r²SCAN gives Mn4FeGe (Cmmm) a volume of 13.3 Å³ per atom.

HSE gives MgAl2SiN4 (Pmn21, #31) a calculated least direct gap of 5.82 eV.

r²SCAN predicts that the (01-12) face of PtGaAl (R-3m, #166) has a surface energy of 1.12 J/m².

r2SCAN+U predicts that CuTiO3 (Cc, #9) has a lead of the best altermagnetic order over the best other of -2.6 meV per magnetic atom.

r²SCAN gives Cu2O3 (C2/m, #12) a density of 5.85 g/cm³, a cohesive energy of 3.81 eV/atom and a states at Fermi level of 0.086 per eV per atom.

r²SCAN gives the (101) face of Sc3RhC4 (Immm, #71) a surface energy of 2.08 J/m².

r²SCAN predicts that CrGe2 (I4/mcm, #140) has a volume of 15.6 Å³ per atom.

HSE gives BPO4 (P42/m, #84) a calculated least direct gap of 8.74 eV.